DFT results

Q: What does PBE0-D3(BJ) give for the gas-phase reaction Si(tBu)Cl3 → SiCl3 + tBu?
A: The bond dissociation enthalpy (BDE) at 298 K is 335.7 kJ mol⁻¹ and the reaction entropy at a temperature of 298 K and a pressure of 1 bar is 211 J/(mol K).

Task: estimate the r2SCAN-D4//PBE0-D3(BJ) result for the gas-phase reaction SiMe3(NHiPr) → SiMe3 + NHiPr (remark: not checked against measurements).
Answer: bond dissociation enthalpy (BDE) at 298 K 395.7 kJ mol⁻¹